DFT results

IrGe2 (space group Fm-3m), (110) face, film 12.5 angstroms in thickness
functional: r²SCAN+SOC
remark: doubtful: it includes the strain energy of another functional's geometry
surface energy: 1.12 J/m2

B3NPAs (space group Cm), (010) face, film 7.4 angstroms in thickness
functional: PET-MAD-S 1.6 (machine-learned potential)
surface energy: 0.05 J/m2